DFT results

We ran r²SCAN on Nb3V8W intermetallic (P3m1) and found that its electric field gradient Vzz at W is 1.23 ×10²¹ V/m² and its η of the EFG at W is 0.00.
We ran r²SCAN on RbTmP4O12 (P2_1/c) and found that its electric field gradient Vzz at Rb is -3.02 ×10²¹ V/m², its η of the EFG at Rb is 0.46, its magnitude of CQ(Rb) is 9.74 MHz and its highest zero-field quadrupole resonance frequency of the Rb nuclei is 5.04 MHz.
We ran r2SCAN+U on K3InNp2O9 (potassium indium neptunium oxide) (P-3m1) and found that its electric field gradient Vzz at In is 0.086 ×10²¹ V/m², its η of the EFG at In is 0.00, its magnitude of CQ(In) is 1.60 MHz and its highest zero-field quadrupole resonance frequency of the In nuclei is 0.267 MHz.
We ran r²SCAN on ScNbFe2 intermetallic (P4/mmm) and found that its electric field gradient Vzz at Sc is -1.00 ×10²¹ V/m², its η of the EFG at Sc is 0.00, its magnitude of CQ(Sc) is 5.30 MHz, its highest zero-field quadrupole resonance frequency of the Sc nuclei is 1.14 MHz, its electric field gradient Vzz at Nb is 4.49 ×10²¹ V/m² and its η of the EFG at Nb is 0.00.